{"formula": "Pd5Se(100) slab", "sg": "C2/m", "case": "3.8 Å thick film", "xc": "PBEsol+DMFT", "highest long-lived on-site d-electron moment in the paramagnetic (PM) phase [μ_B]": 0.136, "instantaneous d-shell moment (maximum over sites) [μ_B]": 0.729, "m*/m_band": 1.235}
{"formula": "SnCoSc2O6", "sg": "R3", "case": "neutral Sc_Co center, cell size N_atoms = 40", "xc": "r2SCAN", "cell spin magnetic moment [μ_B]": 8, "largest on-site spin moment [μ_B]": 2.415}
{"formula": "HfSc3Mg2", "sg": "P4/mmm", "xc": "SOGGA", "calculated energy gap [eV]": 0.00}
{"formula": "CuYMg", "sg": "C2/m", "case": "Cd_Mg center, 1 out of 12", "xc": "PBEsol", "average DOS within approximately ±0.4 eV of the Fermi level [states/eV per atom]": 0.722}
{"formula": "Hf6GeAs2", "sg": "P31m", "case": "neutral O interstitial, 27-atom cell", "xc": "WC", "average DOS within approximately ±0.4 eV of the Fermi level [states/eV per atom]": 0.458}
{"formula": "AlGa3P4", "sg": "P3m1", "case": "neutral v_Ga center (site 6 of 6), cell size N_atoms = 48", "xc": "r2SCAN", "mean outward displacement of first-shell atoms from the defect site [angstrom]": -0.097, "max. displacement of host atoms [angstrom]": 0.142}
{"formula": "SnRbCl3(010) slab", "sg": "Amm2", "case": "19.0 Å thick film", "xc": "HSE06", "remark": "doubtful: it includes the strain energy of another functional's geometry", "γ_surf [J m⁻²]": -0.06}
{"formula": "MgZn2O3", "sg": "P-3m1", "xc": "r²SCAN+D3(BJ)", "V/N [Å^3/atom]": 9.5}